DFT results

Sc4PdAu2Ga [R-3m]
functional: PBEsol+DMFT
largest lasting moment of a d shell in the paramagnet: 0.000 μB
largest instantaneous moment of a d shell: 0.735 μB
mass enhancement of the quasiparticles: 1.001

cubic LiNbFeSn [F-43m, #216]
functional: PBEsol+DMFT
largest lasting moment of a d shell in the paramagnet: 0.008 μB
largest instantaneous moment of a d shell: 1.741 μB

LuMn2Si2 [I4/mmm]
functional: PBEsol+DMFT
largest lasting moment of a d shell in the paramagnet: 2.004 μB
largest instantaneous moment of a d shell: 2.648 μB

hexagonal IrCo<sub>5</sub> [P-62m, #189]
functional: PBEsol+DMFT
largest lasting moment of a d shell in the paramagnet: 0.653 μB
largest instantaneous moment of a d shell: 1.599 μB
mass enhancement of the quasiparticles: 1.866

orthorhombic LiAgCu<sub>4</sub>Ga<sub>2</sub>S<sub>8</sub> [Amm2, #38], at 10 gigapascals
functional: PBEsol+DMFT
largest lasting moment of a d shell in the paramagnet: 0.029 μB
largest instantaneous moment of a d shell: 0.485 μB
mass enhancement of the quasiparticles: 1.020

tetragonal Co<sub>2</sub>MnGa [P4/mmm, #123], relaxed from P4/mmm polymorph 1
functional: PBEsol+DMFT
largest lasting moment of a d shell in the paramagnet: 3.411 μB
largest instantaneous moment of a d shell: 3.602 μB

monoclinic Fe<sub>3</sub>CoPt<sub>2</sub> [P2/m, #10], -2.4% equibiaxial strain in (010)
functional: PBEsol+DMFT
largest lasting moment of a d shell in the paramagnet: 2.367 μB
largest instantaneous moment of a d shell: 2.671 μB

tetragonal Ti<sub>2</sub>HfIr<sub>2</sub>CoAl<sub>2</sub> [P-4m2, #115]
functional: PBEsol+DMFT
largest lasting moment of a d shell in the paramagnet: 0.371 μB
largest instantaneous moment of a d shell: 1.578 μB
mass enhancement of the quasiparticles: 1.280

orthorhombic MnFePtPd [Imm2, #44]
functional: PBEsol+DMFT
largest lasting moment of a d shell in the paramagnet: 3.690 μB
largest instantaneous moment of a d shell: 3.829 μB

tetragonal V<sub>2</sub>TaIr<sub>9</sub> [P4/mmm, #123]
functional: PBEsol+DMFT
largest lasting moment of a d shell in the paramagnet: 0.125 μB
largest instantaneous moment of a d shell: 1.813 μB
mass enhancement of the quasiparticles: 1.070

tetragonal Hf<sub>2</sub>Pt<sub>2</sub>Co<sub>2</sub>ZnGa [P-4m2, #115], at 3 gigapascals
functional: PBEsol+DMFT
largest lasting moment of a d shell in the paramagnet: 0.888 μB
largest instantaneous moment of a d shell: 1.554 μB
mass enhancement of the quasiparticles: 2.668

orthorhombic CoPd<sub>2</sub> [Immm, #71], +2.25% equibiaxial strain in (001)
functional: PBEsol+DMFT
largest lasting moment of a d shell in the paramagnet: 1.889 μB
largest instantaneous moment of a d shell: 1.996 μB

monoclinic PtIr<sub>2</sub>NiGe<sub>4</sub> [Pm, #6]
functional: PBEsol+DMFT
largest lasting moment of a d shell in the paramagnet: 0.022 μB
largest instantaneous moment of a d shell: 0.996 μB
mass enhancement of the quasiparticles: 1.056

cubic Y<sub>2</sub>Ni<sub>2</sub>O<sub>7</sub> [Fd-3m, #227]
functional: PBEsol+DMFT
largest lasting moment of a d shell in the paramagnet: 0.038 μB
largest instantaneous moment of a d shell: 1.206 μB

hexagonal Zr<sub>6</sub>CrAs<sub>2</sub> [P-62m, #189], at 15 gigapascals
functional: PBEsol+DMFT
largest lasting moment of a d shell in the paramagnet: 0.233 μB
largest instantaneous moment of a d shell: 1.961 μB
mass enhancement of the quasiparticles: 1.048

monoclinic PdPtBi<sub>2</sub>O<sub>8</sub> [P2/m, #10], +0.5% equibiaxial strain in (100)
functional: PBEsol+DMFT
largest lasting moment of a d shell in the paramagnet: 0.240 μB
largest instantaneous moment of a d shell: 1.147 μB
mass enhancement of the quasiparticles: 1.140